First-principles data

| crystal | space group | functional | remark | excess enthalpy over a mechanical mixture of Cmc21 SrAuP and Cmc21 SrAuAs [meV per atom] |
|---|---|---|---|---|
| Sr4Au4AsP3 | Imm2, no. 44 | DFT-HSE06 | doubtful: it includes the strain energy of another functional's geometry | 1.085 |